Simulation summary

Fe5Ge in No. 164 | PET-OMat-S (machine-learned potential) | E_f -0.1 eV per atom
Ba2CaS3 in No. 164 | r²SCAN0 | calculated bandgap energy 4.0 eV
Fe6AlGe in No. 187, magnetic moments reversed on every other (0001) plane | optB88-vdW | DOS within ~0.2 eV of EF 1.287 states/eV per atom | maximum atom-resolved spin moment 1.591 Bohr magnetons
Cu2SnSiP4 in I-4 | HSE06 | E_f 0.0 eV per atom
NiAg2In3 in No. 156 | PBEsol+DMFT | calculated bandgap energy 0.0 eV
Ta4SnC2As in No. 187, (0001)-plane biaxial strain: +0.8% | HSE12s | V/N 15 Å3/atom
NbVIr10 in C2/m | HISS | V/N 14 Å3/atom
CaAu2Al in No. 194, keeping the CaCu2Al lattice | LDA | DOS within ~0.2 eV of EF 0.414 states/eV per atom
C18H22Al2O4Se2 in P-1, at 1 GPa | HSE06+D3 | calculated bandgap energy 4.7 eV
Ni3Co3Ga2 in No. 47 | MACE-MPA-0 (machine-learned potential) | softest optical mode frequency at q = 0 (negative if unstable) 114.2 1/cm
Co3PdGe4 in No. 12 | r²SCAN | E_f -0.1 eV per atom
LiBa2CuAs2 in No. 187 | PBEsol | incompressibility 48 GPa
Hg3ZnSe2Te2 in R3m | Stillinger-Weber (force field) | incompressibility 49 GPa
TiFeCoIn in No. 216 | PBEsol | incompressibility 190 GPa
Rb2MgMnF6 in No. 123, (001) in-plane biaxial strain of +1.5%, no out-of-plane cell relaxation | HSE06 (remark: not the ground state) | avg. NN distance rNN 2.243 Å | shortest Mn nearest-neighbour distance 2.091 Å | maximum first-shell bond length around manganese 2.188 Å
MgCd5S3Te3 in P3m1 | PBEsol | V/N 29 Å3/atom
WMoO6 in R3m, -1% biaxial strain in the (0001) plane | r²SCAN | strain energy 2.352 meV per atom | average in-plane stress (tensile positive) -2.450 GPa
BaCF in No. 12, applied [100]–[010] shear of +1.5% | PBEsol | strain energy 0.372 meV per atom | shear stress 0.331 GPa
Mn2Mo in C2/m | PBEsol (remark: without LO-TO splitting) | highest-frequency Γ mode without LO–TO splitting 286 1/cm
Cd2Sn2SiO8 in No. 12, at p = 7.5 GPa | r²SCAN | calculated bandgap energy 1.7 eV
Pu2SOBr2 in No. 115 | r²SCAN (remark: doubtful) | DOS within ~0.2 eV of EF 1.273 states/eV per atom | spin polarization near EF 100 %
C6H6S4 in P21 | HSE06+D3 | ρ 1.575 g/cm³ | avg. NN distance rNN 1.299 Å | lattice constant a 6.426 Å | unit-cell parameter b 9.014 Å | unit-cell edge length c 7.684 Å | conventional unit cell angle β 102.2 deg
CrRh3 in No. 221, (001)-plane biaxial strain: +2% | r²SCAN (remark: doubtful) | strain energy 11.76 meV per atom | average in-plane stress (tensile positive) 6.620 GPa
Mn3TeO6 (trimanganese tellurate) in No. 148 | PBEsol (remark: doubtful: two programs disagree under PBEsol) | R(589 nm) 13.77 % | optical constant n at 589 nm 2.027 | 589 nm extinction coefficient 0.490